When the dissociation step *CCO → *CO + *C on the (10$\bar{1}$5) facet of Ru is calculated with rev-vdW-DF2, the C-C distance in the transition state (breaking bond) is 1.89 Å, the magnitude of the transition state's imaginary frequency (rigid slab) is 447 cm-1, the net Bader charge on the adsorbate in the transition state is -0.89 e and the zero-point correction to the forward barrier is -0.06 eV.